Simulation summary

| Crystal | Case | Functional | Remark | Result |
|---|---|---|---|---|
| HfO₂ in the polar orthorhombic Pca2_1 phase | (101)-oriented layer strained biaxially by -2%, whole-crystal polarization flip by way of the tetragonal polymorph | PBEsol | not checked against measurements | polarization switching barrier 79.6 meV per formula unit; half the switched polarization along c 58.3 μC/cm² |
| clean Pt(111) surface | O atom (in C8H10O2Ru; bonded to C; one of 2 alike) of the adsorbed product of the step Ru(dmbd)(CO)3 → Ru(dmbd)(CO)2* + CO* (dmbd = 2,3-dimethylbutadiene), surface coverage 0.94 nm⁻² | PBEsol ΔSCF on r²SCAN+rVV10 geometries | not checked against measurements; the program warned about the relaxation's electronic state; the product may have lower forms | ΔE_B(O 1s) with Φ of the adsorbate-free surface added, referenced to the O site bonded to C in gaseous Ru(2,3-dimethylbutadiene)(CO)₃ -2.25 eV |
| glassy In₂O₃ | In atom (neighbours O at 2.05, 2.15, 2.15, 2.16 and 2.33 Å; nearest metal In at 3.16 Å; 2.83 Å from the defect) at an O vacancy (charge +2; the missing O was bonded to 3 In; nearest metals In at 2.5 Å, In at 2.7 Å, In at 2.8 Å, In at 2.9 Å and In at 3.6 Å) | r²SCAN ΔSCF | not checked against measurements; a learned potential made the glass; without the cell's charged background, about 0.2 eV higher per unit of positive charge | In 3d core-level binding energy shift relative to the In average in the defect-free film 0.43 eV |
| interstitial H near the interface of Al2O3 on 4H-SiC(0001) | 1.2 Å into the amorphous Al2O3 from interface 1, the Si face, (0001), of 4H-SiC against Al2O3, bonded to 1 O at charge +1, bonded to 2 Al at charge -1 | HSE06 | one site in one model; its depth differs with its charge | net spin moment of the cell at charge -1 0.00 μB; H–Al bond length, the shortest bond of the H atom, in charge state -1 1.758 Å; partial charge of the hydrogen atom from intrinsic atomic orbitals, charge state -1 -0.24 e |